Computed values

compound & functional & Mo-O internuclear separation (center-ligand) [Å] & shortest centre–ligand Mo–H bond length [Å] & maximum centre–ligand Mo–H bond distance [Å] & IAO atomic charge at the Mo centre [e] & central-atom Mo charge from Bader charge analysis [e] \\
\hline
gaseous Mo(O)H4 & PBE0-D3(BJ) & 1.640 & 1.655 & 1.710 & 1.01 & 1.80 \\